PET-OMat-S (machine-learned potential) run on AgSn2 (Fm-3m) (remark: without LO-TO splitting) finished: highest optical phonon frequency at Γ = 110 cm^-1